{"compound": "(110) GaInSb2 surface", "space_group": "No. 26", "system": "thickness t = 11.6 Å", "method": "rev-vdW-DF2", "VBM depth below vacuum [eV]": 4.58}
{"compound": "Mo4S5SeTe2", "space_group": "Pm", "system": "neutral S vacancy (site 3 of 5), 24-atom cell", "method": "r²SCAN+D3(BJ)", "avg. 1NN radial relaxation around the defect (+ outward, − inward) [Å]": -0.019, "greatest distance moved by any host atom [Å]": 0.057}
{"compound": "Mo3Ta5", "space_group": "No. 12", "system": "point defect Ti_{Ta} (site 3 of 3), 1/15 substitution", "method": "DFT-r2SCAN", "unit cell dimension a [Å]": 10.28, "b-axis length [Å]": 3.217, "unit-cell edge length c [Å]": 9.253, "average distance from the dopant site to its 14 nearest neighbors [Å]": 2.987, "ΔV_atom/V_atom [%]": -0.299}
{"compound": "Fe6Si6Y", "space_group": "No. 191", "method": "r²SCAN+rVV10", "N(E) within ~0.4 eV of EF [states/eV per atom]": 0.466, "spin polarisation of the electronic states near the Fermi level [%]": -16.68, "highest spin moment of any atom [Bohr magnetons]": 2.238}
{"compound": "Sc3In2Te6", "space_group": "C2/m", "system": "(010) surface, 12.3 Å film", "method": "DFT-r2SCAN", "surface energy [J/m²]": 0.61}
{"compound": "GaSn3Ti2", "space_group": "No. 6", "method": "DFT-PBEsol", "N(E) within ~0.4 eV of EF [states/eV per atom]": 0.452}
{"compound": "Ag2AsF5O", "space_group": "No. 44", "system": "point defect S_{O}, 1/4 substitution", "method": "DFT-r2SCAN", "calculated maximum gap around the Fermi energy [eV]": 1.707, "calculated gap between the highest occupied and lowest unoccupied levels [eV]": 1.707}
{"compound": "BiNY2", "space_group": "No. 129", "method": "MACE-MPA-0 (machine-learned potential)", "remark": "without LO-TO splitting", "highest optical phonon frequency at Γ [cm^-1]": 457}
{"compound": "(11-20) CHf2Zn surface", "space_group": "No. 166", "system": "thickness t = 9.7 Å", "method": "r²SCAN+D3(BJ)", "N(E) within ~0.2 eV of EF [states/eV per atom]": 0.587}
{"compound": "Au2KTe2Tl", "space_group": "No. 164", "system": "neutral point defect V_{Au}, 24 atoms/cell", "method": "mBEEF", "N(E) within ~0.4 eV of EF [states/eV per atom]": 0.164}
{"compound": "HfMo2Ga2", "space_group": "P4/mbm", "system": "(100) surface, 10.3 Å film", "method": "DFT-PBEsol", "vacuum work function [eV]": 4.42}
{"compound": "As3Fe2P5Si8", "space_group": "No. 1", "method": "M06-HF", "onset energy of strong light absorption (abs. coeff. 10/μm) [eV]": 6.223, "reflectance R at λ = 589 nm [%]": 23.45, "index of refraction n for 589 nm light": 2.878, "589 nm extinction coefficient": 0.000, "index of refraction n for 193 nm light": 4.512, "193 nm extinction coefficient": 0.326}